Calculated properties

tetragonal Sn2HfFeMn (I-4m2); DFT (LDA); DOS within ~0.2 eV of EF 0.726 states/eV per atom; spin polarization around the Fermi energy -0.69 %; C11 127.5 GPa; C12 145.7 GPa; C13 103.0 GPa; C33 176.1 GPa
rhombohedral TaHf3C2N2 (R-3m); BEEF-vdW; DOS within ~0.2 eV of EF 0.281 states/eV per atom
tetragonal Ag2Co4NbTi (P-4m2); DFT (LDA); DOS within ~0.2 eV of EF 0.739 states/eV per atom; spin polarization around the Fermi energy -28.28 %; largest local spin magnetic moment μ_spin 0.192 μ_B
A15 Mo3Si (Pm-3n), -3% biaxial strain in the (001) plane; DFT-PBEsol (remark: doubtful); DOS within ~0.2 eV of EF 0.481 states/eV per atom
trigonal ReW2Te4Se2 (P3m1); MS-PBEl; DOS within ~0.2 eV of EF 0.215 states/eV per atom
cubic TiP (Fm-3m); DFT-HSE06; DOS within ~0.2 eV of EF 0.465 states/eV per atom; average Fermi velocity 7.391 10⁵ m/s
tetragonal AgCuIr8 (P4/m); DFT-PBEsol; DOS within ~0.2 eV of EF 0.893 states/eV per atom
Cu2PdSn (R3m), at 2.5 GPa; DFT-r2SCAN; DOS within ~0.2 eV of EF 0.301 states/eV per atom